formula	symmetry	system	functional	result
MgMnSe₂	Cm, no. 8	-	PBE	a-axis lattice constant 15.49 Å; b-axis length 4.233 Å; length of lattice vector c 9.981 Å; D_calc 3.735 g/cm³; mean nearest-neighbour distance 2.562 Å; angle β between the conventional lattice vectors a and c 104.9 deg
ErNi9Ge4	I4/mcm	-	PBE	heat of formation -0.38 eV atom⁻¹
Pt₃PdGeSi₃	Pm, no. 6	uniaxial [100] strain of -2%	SevenNet-l3i5 (machine-learned potential)	cell volume per atom 15.7 Å³ per atom
InAlO3	R3m	-	LDA	theoretical band gap 1.94 eV
Sr₂HfRuO₆	C2/m, no. 12	-	vdW-DF-cx	net magnetization 0.20 Bohr magnetons per atom
Al2SbAs	P-4m2	-	PBEsol	harmonic average of the effective mass of holes over crystal directions 0.188 m0; Voigt–Reuss–Hill shear modulus 33.18 GPa; Hill-averaged Young's modulus 84.39 GPa; elastic stiffness constant C11 112.5 GPa; elastic stiffness constant C12 26.22 GPa
VCr₄SiC	Cmc2₁, no. 36	-	PBE	a-axis lattice constant 10.28 Å; b-axis length 7.927 Å; length of lattice vector c 7.544 Å
FeCoZnSi	F4̄3m, no. 216	under an applied pressure of 3 GPa	SCAN	net magnetization 1.00 Bohr magnetons per atom